At the r2SCAN+rVV10 level, WSnS4 [Pmn21, no. 31] shows a N(E) within ~0.4 eV of E_F of 0.308 states/eV per atom. According to GGA-PBEsol, CsCl-type LiAu [Pm-3m, no. 221] has a N(E) within ~0.2 eV of E_F of 0.246 states/eV per atom. According to r²SCAN, K2SeBr6 [Fm-3m, no. 225] ([111] axis strained uniaxially by -2%) has a strain energy per atom of 1.102 meV atom⁻¹ and a uniaxial stress (tension positive) of -0.525 GPa. At the GGA-PBEsol level, NaLaSn2O6 [I-42m, no. 121] shows a formation enthalpy of -2.20 eV/atom. According to PET-OMat-S (machine-learned potential), Re6SnGeC2 [P4/mmm, no. 123] (remark: without LO-TO splitting) has a highest phonon wavenumber at q = 0 (without LO–TO splitting) of 797 cm-1. According to r²SCAN, Li3BiFe2O6 [C2/m, no. 12] has a magnetic moment of 0.00 μB per atom. According to GGA-PBEsol, WRu3O8 [C2/m] has a N(E) within ~0.4 eV of E_F of 0.554 states/eV per atom. According to GGA-PBEsol, Li4ZnGeO4 [C2/m, no. 12] has a ⟨d⟩ from the Zn site to its 2 NNs of 1.776 angstrom. According to GGA-PBEsol, ordered NaCl0.6Br0.4 [Immm, no. 71] has a crystal density of 2.688 g cm⁻³, an avg. NN distance r_NN of 2.821 angstrom, a lattice parameter a of 4.042 angstrom, a unit cell dimension b of 5.744 angstrom, a c of 20.29 angstrom and a ⟨d⟩ from the Na site to its 6 NNs of 2.867 angstrom. According to PET-OMat-S (machine-learned potential), Cu2InAlO4 [C2/m] (-0.5% biaxial strain in the (010) plane) has a volume of 12.1 Å³/atom. At the RPBE level, Mn2CuZn [P4/mmm] (remark: not the ground state) shows a magnetic moment of 1.76 μB per atom. According to PET-OMat-S (machine-learned potential), RuCo2Ni2Si10 [R3m, no. 160] has a shear modulus (VRH average) of 45.74 GPa, a Young's modulus (Voigt–Reuss–Hill average) of 124.5 GPa, an elastic tensor component C11 of 207.6 GPa, an elastic tensor component C12 of 116.5 GPa, an elastic tensor component C13 of 118.5 GPa and an elastic tensor component C33 of 226.2 GPa.